First-principles data

RhW [P4/mmm] by r2SCAN => rigidity modulus 167 GPa, Young's modulus (Y) 427 GPa
Ti3C2O2 [R-3m] by r2SCAN => rigidity modulus 67 GPa, Young's modulus (Y) 164 GPa
Rh3Cr [P63/mmc] by r2SCAN => rigidity modulus 111 GPa, Young's modulus (Y) 288 GPa
GaCu [P-6m2] by r2SCAN+rVV10 => rigidity modulus 46 GPa, Young's modulus (Y) 121 GPa
AlSiSe [R-3m] by r2SCAN+D4 => rigidity modulus 23 GPa, Young's modulus (Y) 57 GPa
Sc5Y10TlK14S30 [C2] by r2SCAN => rigidity modulus 32 GPa, Young's modulus (Y) 78 GPa
CuLiO2 [Fd-3m] by r2SCAN+U => rigidity modulus 84 GPa, Young's modulus (Y) 209 GPa
Tc2Ti2C3 [C2/m] by r2SCAN => rigidity modulus 120 GPa, Young's modulus (Y) 303 GPa